First-principles data

harmonic transition-state theory on r2SCAN+rVV10//rev-vdW-DF2 gives the reaction CH3OH* → CH3* + OH* on Rh(211) precovered with 1.7 hfac per nm² (1.78 nm² cell, hfac: hexafluoroacetylacetonate) (remark: the same calculation in rev-vdW-DF2 missed its lab check on clean surfaces' barriers; the layer has a lower arrangement that the search missed; the search may have missed a lower arrangement of the layer; any barrier to entering the layer is left out; the slab's lower magnetic state isn't used) a log₁₀ of the reaction probability per gas-surface collision at 300 °C, without blocking by the layer of -4.3.
harmonic transition-state theory on r2SCAN+rVV10//rev-vdW-DF2 predicts that the reaction CH3CH(CH3)OH* → CH3CH(CH3)O* + H* on Mo(110) precovered with 3.6 PF3 per nm² (1.12 nm² cell) (remark: the same calculation in rev-vdW-DF2 missed its lab check on clean surfaces' barriers; any barrier to entering the layer is left out; may be too fast, as any rise to the separated fragments isn't counted) has a log₁₀ of the reaction probability per gas-surface collision at 300 °C, without blocking by the layer of 0.0.
harmonic transition-state theory on RPBE//rev-vdW-DF2 gives the reaction Ir(EtCp)(chd)* → Ir(cyclo[C(CHCH3)CHCHCHCH])(chd)* + H* on Ir(111) precovered with 5.6 NH per nm² (1.61 nm² cell, chd: 1,3-cyclohexadiene) (remark: the barrier may be too high, as the path starts above the reactants' lowest state; counts from the reactant's rearranged layer; the top may be too high, as its layer is in a higher form than the reactant's; the search may have missed a lower arrangement of the layer; may be too fast, as any rise to the separated fragments isn't counted) a log₁₀ of the reaction probability per gas-surface collision at 300 °C, without blocking by the layer of -23.4.
harmonic transition-state theory on RPBE//rev-vdW-DF2 gives the reaction H2* → 2 H* on Ru(0001) precovered with 0.6 cymene per nm² (1.59 nm² cell, cymene: p-cymene) (remark: any barrier to entering the layer is left out) a log₁₀ of the reaction probability per gas-surface collision at 300 °C, without blocking by the layer of -0.1.